Formula	Space group	System	Method	Remark	Result
bare Cu(111) versus bare amorphous Al2O3	-	initial uptake of HfCl4 after the inhibitor (dimethylamino)trimethylsilane (100 Pa; a full layer wherever it stays), gas-phase precursor at a pressure of 10 Pa	transition-state theory on r2SCAN+rVV10 (no better than guessing on published processes)	this method missed its lab check on sticking probabilities; first steps on ideal surfaces, not a film's selectivity; one patch of a glass that a learned potential made; the limits are for a further step that takes 1 s or no time; this approach missed its lab check on selectivity; uptake on bare Al2O3 may be too high	lower limit of log10 of the uptake rate on Cu(111) over that on bare Al2O3 (150 °C) -3.0; lower limit of log10 of the uptake rate on Cu(111) over that on bare Al2O3 (250 °C) -5.5; lower limit of log10 of the uptake rate on Cu(111) over that on bare Al2O3 (350 °C) -7.2; upper limit of log10 of the uptake rate on Cu(111) over that on bare Al2O3 (150 °C) 0.0; upper limit of log10 of the uptake rate on Cu(111) over that on bare Al2O3 (250 °C) 0.0; upper limit of log10 of the uptake rate on Cu(111) over that on bare Al2O3 (350 °C) 0.0
SiF4 on am-InGaZnO4 with a surface OH concentration of 6.9×10¹⁴ cm⁻²	-	0.86 intact molecules per nm²	HSE06-D3//r2SCAN+rVV10	not checked against measurements; one small patch, and a learned potential made the glass; the surface is metastable, as it has a lower form; a bond of the surface opens	adsorption energy, defined as E(adsorbate/surface) − E(surface) − E(free adsorbate) -1.34 eV
amorphous In2O3	-	O atom (bonded to 4 In; 3.96 Å from the defect) at interstitial H (charge -1; as H on metal; nearest metals In at 1.9 Å, In at 1.9 Å, In at 2.7 Å, In at 2.7 Å and In at 3.4 Å)	r2SCAN	such values missed their lab check; a learned potential made the glass; usually not the lowest form at this charge; includes a lasting rearrangement of the glass	¹⁷O quadrupole coupling C_Q (eQV_zz/h) -2.20 MHz; quadrupolar asymmetry 0.48
NH-covered Al/Sc-terminated Al3Sc(111)	-	cell cross-section 1.16 nm^2	optB88-vdW//rev-vdW-DF2	not checked against measurements; lies above a mixture of thinner and denser layers in rev-vdW-DF2	average formation energy per adsorbate at a coverage of 8.6 nm⁻², relative to gas-phase NH3 and H2 -1.29 eV; average formation energy per adsorbate at a coverage of 12.1 nm⁻², relative to gas-phase NH3 and H2 -1.20 eV
amorphous In-Ga-Zn oxide (In:Ga:Zn = 3:1:1)	-	O atom (bonded to 4 In; 2.36 Å from the defect) at an O vacancy (charge +2; the missing O was bonded to 4 In; nearest metals In at 2.4 Å, Ga at 2.4 Å, In at 2.6 Å, In at 2.7 Å and In at 2.7 Å)	r2SCAN	such values missed their lab check; a learned potential made the glass; the structure isn't a minimum in HSE06	¹⁷O quadrupole coupling C_Q (eQV_zz/h) -3.46 MHz; quadrupolar asymmetry 0.53
AlN(0001) with NH2 (θ = 0.75) and NH3 (θ = 0.25) coadsorbed on separate surface Al atoms	-	etch step *Al + *NH2 + HCl(g) + H2O(g) → *Al-Cl + H2O(g) + NH3(g) (HCl turning NH2 into NH3, with H2O as the proton's relay), 1.00 nm^2 surface supercell	r2SCAN+rVV10	not checked against measurements; the polar slab has an unscreened field	E_coads of both molecules before reaction (negative if bound) -0.92 eV; ΔE_rxn (separated reactants → separated products) -1.10 eV; reaction energy from the separated reactants to the adsorbed products, before desorption -1.80 eV; desorption energy (E_des) of both product molecules 0.70 eV
Re2P	Pnma	r2SCAN structure, axes b < a < c	LAK + Boltzmann transport with a constant relaxation time	the same calculation in r2SCAN missed its lab check on Hall coefficients for a constant mean free path	ordinary low-field Hall coefficient RH for B ∥ a at 295 K (negative for electrons) -2.51 ×10⁻¹⁰ m³/C; weak-field ordinary Hall coefficient at 295 K with the magnetic field along the b axis -2.87 ×10⁻¹⁰ m³/C; ordinary weak-field Hall coefficient at 295 K with the field along the c axis (negative for electron-like carriers) 0.434 ×10⁻¹⁰ m³/C; orientation-averaged normal Hall coefficient at 295 K (low field, negative for n-type conduction) -1.65 ×10⁻¹⁰ m³/C
c-silicon	-	vacancy–oxygen defect pair (Va_Si–O_i), total spin moment of 0 μB in the 0 charge state and 1 μB in the -1 charge state	HISS	a lower electronic state was found; such values missed their lab check	emission FWHM at 0 K for electron capture in charge state 0 0.14 eV; photoluminescence linewidth at 0 K for recombination of a valence-band hole with the defect in charge state -1 0.11 eV
MoO2Cl2 adsorbed on bare bixbyite Y2O3(111)	-	coverage 0.52 per nm², reacted: split into MoO2Cl (on O and Y) and Cl (on Y), 1 Mo-Cl bond opened	rev-vdW-DF2//r2SCAN+rVV10	not checked against measurements; other products may be lower	adsorption energy with surface reaction, referenced to the gas-phase molecule (exothermic negative) -3.81 eV
amorphous Ta2O5 with 4.7 OH/nm²	-	reaction C5H13O3Si* + H* → C5H14O3Si at a full inhibitor layer of trimethoxy(propyl)silane (bound by Si(nPr)(OMe)3 + H* → SiC5H13O2* + CH4O; 1.6 per nm²), simulation cell cross-section 1.27 nm²	ωB97M-V//r2SCAN+rVV10	r2SCAN+rVV10 missed its lab check on layers' densities and losses; a higher saddle may lie on the way; one patch of a glass that a learned potential made; other bonds change too; the slab has a lower form	activation energy 1.44 eV
ScAg4	I4/m	after r2SCAN structural relaxation	r2SCAN+SOC	-	ballistic-limit conductance per cross-sectional area, current crossing the (001) plane 0.440 ×10¹⁵ S/m²; ballistic-limit conductance per cross-sectional area, current crossing the (100) plane 0.429 ×10¹⁵ S/m²; ballistic-limit conductance per cross-sectional area, current crossing the (110) plane 0.455 ×10¹⁵ S/m²; ballistic-limit conductance per cross-sectional area, current crossing the (101) plane 0.468 ×10¹⁵ S/m²; ballistic-limit conductance per cross-sectional area, current crossing the (111) plane 0.481 ×10¹⁵ S/m²
adsorbed Co(CH2CHCH2)(CO)3 on CoAl(110) (mixed Al/Co termination, CH3 precoverage 6.3 nm⁻²)	-	cell cross-section 1.6 nm^2	r2SCAN+rVV10//rev-vdW-DF2	the same calculation in rev-vdW-DF2 missed its lab check on clean surfaces; the program warned about an electronic state; the slab's lower magnetic state isn't used	energy of adsorption (negative = exothermic) -0.47 eV